HSE06-D3(BJ)//r²SCAN+rVV10 run on non-crystalline Si3N4 with 4.3 surface NH2 and 4.3 surface NH per square nanometer, reaction W(CO)6 → WC6O6* (in which the surface's Si-N bond parts), 1.16 nm² cell (remark: not checked against measurements; its edge-sharing tetrahedra may be unusually reactive; one patch of a glass that a learned potential made; the slab has a lower form) finished: final-state energy with products adsorbed, relative to reactants at infinite separation = -1.21 eV
transition-state theory on r²SCAN+rVV10 with RPBE's prefactor run on single Ru adatom at a type-A step edge (square microfacet) of Co(0001) (remark: this method missed its lab check on barriers) finished: step-down hop rate per path at 25 °C = 5.9e-07 s⁻¹, step-down hop rate per path at 100 °C = 0.0031 s⁻¹, step-down hop rate per path at 250 °C = 53 s⁻¹, step-down hop rate per path at 400 °C = 12000 s⁻¹
ωB97M-V//ωB97X-D3(BJ) run on complex formed by Al(CH3)2Cl and SiH3N(CH3)2 in the gas phase before they exchange ligands to produce Al(N(CH3)2)(CH3)2 and SiH3Cl, singlet (remark: not checked against measurements) finished: H(298 K) − ΣH(free reactants, 298 K) = -112.7 kJ mol⁻¹
LAK on r²SCAN geometries run on amorphous InGaZnO4 of low density (5.53 g/cm³), O atom (bonded to 1 Ga and 3 Zn at 1.83 to 2.23 Å), defect-free, quenched sample 5 (remark: such values missed their lab check; a learned potential made the glass) finished: electric quadrupole coupling constant C_Q of the O-17 nucleus = -2.17 MHz
harmonic transition-state theory on r²SCAN+rVV10//rev-vdW-DF2 run on decomposition of adsorbed Si(CH3)2(OH) to adsorbed Si(CH3)2 and adsorbed OH on the Ru(0001) surface (remark: the same calculation in rev-vdW-DF2 missed its lab check on barriers) finished: decadic logarithm of the forward rate coefficient in s⁻¹ at 200 °C = 4.8, decadic logarithm of the forward rate coefficient in s⁻¹ at 300 °C = 6.2, decadic logarithm of the forward rate coefficient in s⁻¹ at 400 °C = 7.2, log10 k_b (s⁻¹ per site, unit coverages) at 300 °C = 8.5
r2SCAN run on amorphous In-Ga-Zn-O (In:Ga:Zn = 5:1:3), In atom (bonded to 5 O at 2.07 to 2.23 Å), defect-free, quenched sample 2 (remark: such values missed their lab check, which had only other elements; a learned potential made the glass) finished: nuclear quadrupole interaction constant C_Q(¹¹⁵In) = 117 MHz, quadrupolar asymmetry parameter η_Q = 0.73
optB88-vdW//rev-vdW-DF2 run on reaction AlH3(N(CH3)3)(g) + 1/2 [RhCl3]2(g) → Rh(s) + AlCl3(g) + N(CH3)3(g) + 3/2 H2(g) (remark: this method missed its lab check, putting depositions too far uphill) finished: reaction energy (electronic) = -4.55 eV, Gibbs free energy of reaction at 200 °C and 1 bar partial pressure of each gas = -5.75 eV, Gibbs free energy of reaction at 300 °C and 1 bar partial pressure of each gas = -5.97 eV, Gibbs free energy of reaction at 400 °C and 1 bar partial pressure of each gas = -6.20 eV
r²SCAN+rVV10 run on (111)B-oriented GaAs with a clean 2×2 surface, reaction H2(g) → H* + H* (dissociative adsorption) at two atoms of one trimer (bare As and bare As), 1.66 nm² cell (remark: this method missed its lab check on barriers) finished: activation barrier from the adsorbed state = 2.09 eV, E_TS − E(separated reactants) = 2.05 eV, reverse barrier = 1.88 eV
HSE06+rVV10 on r²SCAN+rVV10 geometries run on Au adatom on a free-standing 1T-SnS2 monolayer containing a single top-layer S vacancy, where it lands from above, in a periodic sheet of 47 atoms (remark: the spin state depends on the k-mesh) finished: HOMO level, with the atom-side vacuum level as zero = -5.19 eV, lowest unoccupied level relative to vacuum on the atom side = -4.88 eV
ωB97M-V//r²SCAN+rVV10 run on Cl-terminated Si(001)-(2×1), reaction P(SiH3)3(g) + Cl* → P(SiH3)2* + SiH3Cl(g) (exchange with a surface group; the two bonds swap partners) at a surface Ge atom next to Ge, 2.36 nm² cell (remark: not checked against measurements) finished: activation barrier from the adsorbed state = 0.84 eV, E_TS − E(separated reactants) = 0.45 eV, activation energy of the reverse reaction starting from the adsorbed products = 0.77 eV
G0W0 from r²SCAN + r²SCAN relaxation energies run on wurtzite gallium nitride, tantalum interstitial (remark: a lower state may be missing; spin-orbit coupling matters here, and is left out; less sure for a partly filled d or f shell; an unsure finite-size correction; the host's gap may be too narrow; the guest may have taken a host atom's site; not converged with the cell's size; not checked against measurements) finished: E(+3/+2) - E_VBM = 2.37 eV
r²SCAN+rVV10 run on a shorted capacitor of polar (Pca21) HfO2 (001) between V-ended VN(111) electrodes, 8 cation planes thick, rock-salt VN strained to fit the film, abrupt single-domain model, polarization counted from cubic fluorite, planes counted from the interface that the polarization points away from (remark: not checked against measurements) finished: out-of-plane polar cation–anion displacement in cation layer 2 = 0.29 angstrom, out-of-plane polar cation–anion displacement in cation layer 3 = 0.30 angstrom, out-of-plane polar cation–anion displacement in cation layer 4 = 0.31 angstrom, out-of-plane polar cation–anion displacement in cation layer 5 = 0.31 angstrom, out-of-plane polar cation–anion displacement in cation layer 6 = 0.31 angstrom, out-of-plane polar cation–anion displacement in cation layer 7 = 0.31 angstrom